DFT results

MoPd₄ in R-3m, neutral vacant Pd site (next to 12 Pd), supercell of 35 atoms, under palladium-rich conditions
functional: SOGGA
remark: doubtful: it includes the strain energy of another functional's geometry
defect formation energy: 1.92 eV

Zr₂PbC MAX phase, neutral vacant C site, 32-atom cell, chemical potentials of the pure elements
functional: MACE-MPA-0 (machine-learned potential)
defect formation energy: 2.92 eV